SnCs₂Cl₄ (space group Fmm2) by r2SCAN+rVV10 => calculated E_gap 2.0 eV
GaZn₂PS₂ (space group Cmc2₁) by r²SCAN => atomic volume 20 A^3/atom